DFT results

With rev-vdW-DF2, we obtain for the band of the twist of NH2 bonded to Hf and Si (one mode per cell) at the reacting site after the step N-H* + HfCl4 → N-HfCl3* + HCl on Si(100)-(2×1) surface made up of H–Si–Si–NH2 dimers with all NH2 groups on one side of the row (simulation cell of 1.2 nm²) (remark: not checked against measurements; the product may have lower forms) an IR intensity per cell with the field normal to the surface of 0.1 km/mol.
Calculations on the reaction Sc (adatom) + Ga (top layer) → Sc (top layer) + Ga (adatom) (an adatom's exchange into the top layer) on clean GaN (11-20) facet (surface supercell of 1.14 nm²) with r²SCAN+rVV10 (remark: not checked against measurements) yield an activation barrier from an intermediate of 0.18 eV and a backward reaction barrier of 1.93 eV.